Simulation summary

Sc6AsS5 (space group C2/m)
functional: SevenNet-0 (machine-learned potential)
shear modulus (Hill average): 30.00 GPa
Young's modulus (Hill average): 80.10 GPa
Poisson's ratio (Hill average): 0.335
longitudinal speed of sound in a polycrystal: 5.632 km/s
transverse speed of sound in a polycrystal: 2.805 km/s
elastic Debye temperature: 355.4 K